YScO2Se (P2_1/m), V(O), crystallographic site 2e, x/a = 0.97, y/b = 0.25, z/c = 0.1 by r2SCAN with HSE06 band edges (remark: further charges may be stable) → emission FWHM at room temperature for hole capture in charge state +1 0.64 eV
ordered GaAs0.25P0.75 (P-43m), O(As) by r2SCAN with HSE06 band edges (remark: further charges may be stable) → emission FWHM at room temperature for hole capture in charge state -1 0.48 eV
SrCaF4 (R-3m), S on F's site, site 6c at 0 0 0.13 by r2SCAN with HSE06 band edges (remark: further charges may be stable) → emission FWHM at room temperature for hole capture in charge state -1 0.66 eV
Ca3WO6 (P21/c), La on Ca's site, site 4e at 0.23 0.06 0.74 by r2SCAN with HSE06 band edges (remark: further charges may be stable) → emission FWHM at room temperature for hole capture in charge state 0 0.66 eV